First-principles data

Crystal, Symmetry, System, Functional, Result
RbHoSe2, No. 166, T/K = 600, r2SCAN+rVV10, median free path (heat carriers) 8.7 nm; median speed (heat carriers) 1.8 km/s; median lifetime (heat carriers) 5.0 ps
Hg2CdTe2S, No. 36, conduction electrons, HSE06 with spin–orbit coupling, Seebeck coefficient at 300 K (doping 1e+18 per cm³) -137 μV/K; Seebeck coefficient at 300 K (doping 1e+19 per cm³) -44 μV/K